According to r²SCAN+rVV10, harmonic, Pb$_{8}$Tb$_{18}$I$_{18}$Cl (space group P$\bar{3}$m1, trigonal) (element: Cl) has a single-axis r.m.s. atomic displacement √⟨u²⟩ of Cl at T = 298 K (r2SCAN meta-GGA) of 0.132 Å.